DFT results

With DFT-HSE06, we obtain for thortveitite (scandium disilicate) a theoretical band gap of 6.39 eV.

Calculations on Na2LiRhH6 (Fm-3m) with AM05 yield a theoretical band gap of 2.98 eV.

Calculations on MoCa3O6 (C2/m) with DFT-HSE06 yield a theoretical band gap of 3.79 eV.

Calculations on SnSrS2 (P21/m) with DFT-r2SCAN yield a theoretical band gap of 0.53 eV.

With DFT-PBEsol, we obtain for SnAl2ZnAs4 (I-42m) a theoretical band gap of 0.75 eV.

Calculations on AlZn2AgCa (Imm2) with SCAN yield a theoretical band gap of 0.00 eV.

Calculations on MgHg2WN4 (I-42m) with evGW@r2SCAN yield a theoretical band gap of 0.98 eV.

With DFT-r2SCAN, we obtain for Ga4CdP4Se (R3m) (shear strain of +5.4% between the [1-100] and [11-20] directions) a theoretical band gap of 1.36 eV.